{"formula": "Ge2Si", "sg": "I4/mmm", "xc": "DFT-PBE", "ΔEf [eV per atom]": 0.41}
{"formula": "AlB4N3P2", "sg": "Cm", "xc": "r²SCAN+D3(BJ)", "ΔEf [eV per atom]": -0.58}
{"formula": "zirconium titanium oxide ZrTi3O8", "sg": "P1", "xc": "AM05", "remark": "doubtful: it includes the strain energy of another functional's geometry", "ΔEf [eV per atom]": -3.09}
{"formula": "scandium indium oxide ScIn3O6", "sg": "Cm", "xc": "DFT-PBEsol", "ΔEf [eV per atom]": -2.01}
{"formula": "Ge2ScGaSe5", "sg": "P3m1", "xc": "rev-vdW-DF2", "ΔEf [eV per atom]": -0.69}
{"formula": "cadmium sulfide CdS", "sg": "R3m", "xc": "DFT-r2SCAN", "ΔEf [eV per atom]": -0.80, "lab value": "CdS (wurtzite, P63mc): formation enthalpy -157 kJ/mol (298 K)"}
{"formula": "Ag2CaNI", "sg": "P4/mmm", "xc": "optB86b-vdW", "ΔEf [eV per atom]": -0.38}
{"formula": "yttrium aluminum nitride YAl5N6", "sg": "P2/m", "xc": "DFT-PBEsol", "ΔEf [eV per atom]": -1.29}
{"formula": "FeCoAl2", "sg": "Fm-3m", "xc": "MACE-MPA-0 (machine-learned potential)", "ΔEf [eV per atom]": -0.47}
{"formula": "cadmium palladium oxide CdPdO2", "sg": "Pmna", "xc": "DFT-PBEsol", "remark": "doubtful: it includes the strain energy of another functional's geometry", "ΔEf [eV per atom]": -0.75}
{"formula": "tin molybdenum sulfide SnMoS4", "sg": "P-6m2", "xc": "rev-vdW-DF2", "ΔEf [eV per atom]": -0.53}
{"formula": "Bi5SbSe4Te5", "sg": "Cm", "xc": "DFT (LDA)", "ΔEf [eV per atom]": -0.25}
{"formula": "BaCd2S3", "sg": "Cmmm", "xc": "AM05", "ΔEf [eV per atom]": -0.97}
{"formula": "Cs2PtCl4", "sg": "P4/mmm", "xc": "PET-OMAD-S (machine-learned potential)", "ΔEf [eV per atom]": -1.42}
{"formula": "FeCo2Pt intermetallic", "sg": "Cm", "xc": "DFT-PBEsol", "remark": "doubtful: it includes the strain energy of another functional's geometry", "ΔEf [eV per atom]": -0.02}
{"formula": "monoclinic HfO2", "sg": "P21/c", "xc": "MACE-MPA-0 (machine-learned potential)", "ΔEf [eV per atom]": -3.73, "lab value": "formation enthalpy -1145 kJ/mol (monoclinic)"}